Within DFT (LDA), TiO2:Al,F (rutile, 1 Al_Ti + 1 F_O in 8 f.u.) (most energetically favorable configuration examined, (110) film epitaxially constrained to the MoO2 lattice, symmetry P1) (remark: not checked against measurements) is found to have an energy of the strained cell relative to the stress-free cell of 169.2 meV per formula unit, a mean of the two in-plane principal stresses (tension taken as positive) of -4.2 GPa, an in-plane film strain due to the basal lattice mismatch (positive if tensile) of 6.11 % and an in-plane strain imposed via lattice parameter c (positive = tensile) of -5.37 %. perovskite-type CaZrO3 (epitaxial (110) film, 0% in-plane biaxial strain, P-1 symmetry) was studied in DFT-PBEsol (remark: not checked against measurements), where its energy of the strained cell relative to the stress-free cell equals 10.0 meV per formula unit and its mean of the two in-plane principal stresses (tension taken as positive) equals -0.3 GPa.